Simulation summary

Q: What does hybrid DFT (HSE06) give for a neutral O interstitial in CaRhNiSi2 (I-4m2) (25-atom cell, from the pure elements) (remark: doubtful: it includes the strain energy of another functional's geometry)?
A: The defect formation energy is -1.7 eV.

Q: What does DFT-PBEsol give for the (100) Cu3 Pd2 Y2 surface (C2/m) (13.3 Å slab)?
A: The DOS within ~0.2 eV of E_F is 0.516 states/eV per atom.